Computed values

Task: estimate the r²SCAN result for CaZnO₂ in P4/mmm, tetragonal.
Answer: formation energy -2.2 eV per atom

Q: What does HSE06 give for Al₄NP₂As in P4̄m2, tetragonal?
A: The formation energy is -0.7 eV per atom.

Task: estimate the RPA@r2SCAN result for defect chalcopyrite cadmium aluminum selenide.
Answer: formation energy -1.0 eV per atom

Q: What does PBEsol give for Ta2TiIr in Fm-3m?
A: The formation energy is -0.4 eV per atom.

Task: estimate the PET-OMat-S (machine-learned potential) result for Ti2NbAlC2 in P63mc.
Answer: formation energy -0.7 eV per atom

Q: What does MACE-MPA-0 (machine-learned potential) give for BaPd2P2 in I4/mmm?
A: The formation energy is -0.8 eV per atom.

Q: What does PBEsol give for Cd₄PbSTe₄ in R3m, rhombohedral?
A: The formation energy is -0.3 eV per atom.

Q: What does PET-OMat-S (machine-learned potential) give for CaLaAuGa in F4̄3m, cubic?
A: The formation energy is -0.7 eV per atom.

Task: estimate the WC result for SrPtCu in P6̄m2, hexagonal.
Answer: formation energy -0.5 eV per atom

Q: What does LDA give for Sr₂PdGa₃ in P6̄m2, hexagonal?
A: The formation energy is -0.6 eV per atom.

Task: estimate the PBEsol result for Ti₂MoAl in Fm3̄m, cubic.
Answer: formation energy -0.3 eV per atom

Q: What does HSE06 give for Ca₃AsF₃ in P2₁/m, monoclinic?
A: The formation energy is -2.9 eV per atom.

Task: estimate the r²SCAN result for VNbCSn in P6̄m2, hexagonal.
Answer: formation energy -0.4 eV per atom

Q: What does optB88-vdW give for WC₂ in R3̄m, rhombohedral (remark: doubtful: it includes the strain energy of another functional's geometry)?
A: The formation energy is 1.2 eV per atom.

Task: estimate the r²SCAN result for Bi₄Te₃O₄ in Amm2, orthorhombic.
Answer: formation energy -0.7 eV per atom

Experiment gives Sr2SiO4 (phase not stated) a formation enthalpy of -2302.9 kJ/mol (298 K).
Task: estimate the PBEsol result for strontium orthosilicate (Sr₂SiO₄) in I4/mmm, tetragonal.
Answer: formation energy -3.0 eV per atom

Q: What does MS1 give for TiPtSi in P6̄2m, hexagonal?
A: The formation energy is -1.0 eV per atom.

Task: estimate the TM result for LiZrIrSi in F4̄3m, cubic.
Answer: formation energy -0.8 eV per atom

Q: What does PBEsol give for SnMoO₄ in I4₁md, tetragonal (remark: not the ground state)?
A: The formation energy is -1.7 eV per atom.

Q: What does N12 give for Ag₂ZnTiTe₄ in I4̄, tetragonal?
A: The formation energy is -0.2 eV per atom.

Q: What does r²SCAN give for Ba₂AuCu in Amm2, orthorhombic?
A: The formation energy is -0.4 eV per atom.

Task: estimate the PET-OMAD-S (machine-learned potential) result for Zr4PN3 in Pm-3m.
Answer: formation energy -1.5 eV per atom

Q: What does AM05 give for Nb₂B₃ in Imm2, orthorhombic?
A: The formation energy is -0.6 eV per atom.

Task: estimate the PET-MAD-S 1.6 (machine-learned potential) result for Pb₃S₂I₂ in C2/m, monoclinic.
Answer: formation energy -0.8 eV per atom